{"compound": "amorphous oxide with a metal composition of In:Ga:Zn = 1:2:1", "system": "In atom (with a share of the trapped electrons; neighbours O at 2.21, 2.25, 2.30, 2.31 and 2.32 Å; nearest metal Ga at 2.75 Å; 1.69 Å from the defect) at an O vacancy with one H 2.3 Å away (charge -1; as H on metal; the missing O was bonded to 1 In, 2 Ga and 1 Zn; the metals nearest to the vacant site are Ga at 1.6 Å, In at 1.7 Å, Ga at 2.5 Å, Zn at 2.6 Å and In at 3.7 Å)", "method": "DFT (r2SCAN)", "remark": "such values missed their lab check, which had only other elements; a learned potential made the glass; metals trap two of the electrons, and in HSE06 such forms are almost never as stable as charge +1", "C_Q(¹¹⁵In) [MHz]": -180, "ηQ": 0.35}
{"compound": "Ca_i in amorphous TiO2", "system": "EF = Eg/2 above the VBM", "method": "r²SCAN+rVV10 on r²SCAN geometries", "remark": "not checked against measurements; a learned potential made the glass", "equilibrium charge state [e]": 2}